crystal & symmetry & system & theory & remark & surface formation energy [J/m^2] \\
\hline
CuFSSr & P4/nmm & (100)-oriented surface, film 17.5 angstroms in thickness & HISS & doubtful: it includes the strain energy of another functional's geometry & 0.69 \\
hafnium palladium phosphide (HfPd$_2$P$_2$) & P$\bar{3}$m1 & (11$\bar{2}$0)-oriented surface, film 3.9 angstroms in thickness & PBEsol & - & 1.28 \\
Hg & P6$_3$/mmc & (10$\bar{1}$0)-oriented surface, film 11.0 angstroms in thickness & HISS & doubtful: it includes the strain energy of another functional's geometry & 0.16 \\
La3Pd2CuAl3 & P-62m & (10-10) surface, 6.3 Å film & HSE06 & doubtful: it includes the strain energy of another functional's geometry & 1.11 \\
Mg$_3$AgCu$_2$ intermetallic & P4/mmm & (110)-oriented surface, film 8.8 angstroms in thickness & r2SCAN+SOC & doubtful: it includes the strain energy of another functional's geometry & 1.01 \\
Ta5Pt & C2/m & (110) surface, 12.7 Å film & EAM (force field) & - & 2.33 \\
MoRh$_2$ intermetallic & Pnma & (001)-oriented surface, film 8.2 angstroms in thickness & HISS & doubtful: it includes the strain energy of another functional's geometry & 3.07 \\
Cr$_5$Co intermetallic & Cmmm & (100)-oriented surface, film 7.9 angstroms in thickness & PBEsol & doubtful & 3.36 \\
ordered Y$_2$AgIn$_{0.5}$Ga$_{0.5}$ & R$\bar{3}$m & (11$\bar{2}$0)-oriented surface, film 10.2 angstroms in thickness & PET-OMAD-S (machine-learned potential) & - & 0.96 \\
Bi$_2$PY$_3$ & P$\bar{3}$m1 & (10$\bar{1}$0)-oriented surface, film 14.6 angstroms in thickness & r2SCAN & doubtful: it includes the strain energy of another functional's geometry & 1.32 \\
CoAl intermetallic & P2$_1$3 & (001)-oriented surface, film 6.8 angstroms in thickness & PBEsol & - & 2.35 \\
W2Mo2Co & Cm & (010) surface, 9.4 Å film & EAM (force field) & - & 2.66 \\
As$_5$B$_4$Ga & Imm2 & (100)-oriented surface, film 3.5 angstroms in thickness & LAK & doubtful: it includes the strain energy of another functional's geometry & 0.79 \\
TiAlN & I-4m2 & (100) surface, 6.2 Å film & PET-MAD-S 1.6 (machine-learned potential) & - & 1.24 \\
Ni$_3$Cu$_7$ intermetallic & C2/m & (010)-oriented surface, film 3.5 angstroms in thickness & PBEsol & - & 2.11 \\
calcium iridium nickel phosphide (CaIrNiP$_2$) & I$\bar{4}$m2 & (100)-oriented surface, film 9.9 angstroms in thickness & PET-OMat-S (machine-learned potential) & - & 0.87 \\
Ir$_4$Co intermetallic & I4/m & (110)-oriented surface, film 8.4 angstroms in thickness & LDA & doubtful: it includes the strain energy of another functional's geometry & 4.27 \\
RhCu$_5$ intermetallic & P4/mmm & (110)-oriented surface, film 11.0 angstroms in thickness & HSE06 & doubtful: it includes the strain energy of another functional's geometry & 1.57 \\
HfPd$_2$Au intermetallic & P4/mmm & (110)-oriented surface, film 7.3 angstroms in thickness & HSE12s & doubtful: it includes the strain energy of another functional's geometry & 1.39 \\
CsMnVCl6 & P312 & (11-20) surface, 12.6 Å film & r2SCAN+rVV10 & doubtful: it includes the strain energy of another functional's geometry & 0.18 \\
nickel hafnium arsenide (NiHfAs$_2$) & Pnma & (001)-oriented surface, film 13.0 angstroms in thickness & r2SCAN & - & 1.30 \\
lithium iridium silicide (Li$_2$IrSi$_3$) & P6$_3$/mmc & (10$\bar{1}$0)-oriented surface, film 12.9 angstroms in thickness & r2SCAN+SOC & doubtful: it includes the strain energy of another functional's geometry & 1.02 \\
Li2ZnGeO4 & Pmn21 & (110) surface, 8.2 Å film & r2SCAN & - & 0.83 \\
Co$_4$PtNi$_8$ intermetallic & C2/m & (100)-oriented surface, film 3.9 angstroms in thickness & HSE12s & doubtful: it includes the strain energy of another functional's geometry & 1.25 \\